DFT results

We ran r²SCAN+rVV10 on the reaction Si-H* + SiH4 → Si-SiH3* + H2 (ligand exchange on a hydrogen-ended surface) on Si(100)-(2×1):H (one H per dimer atom) (computational cell spanning 1.18 nm^2) (remark: its k-points omit Γ, so the gap may be too wide) and found that its vacuum-referenced highest occupied level of the unreacted slab is -5.26 eV, its slab LUMO energy relative to vacuum before the reaction step is -3.56 eV and its energy of the slab's highest occupied state with respect to vacuum after reaction and desorption of any gaseous byproduct is -5.27 eV.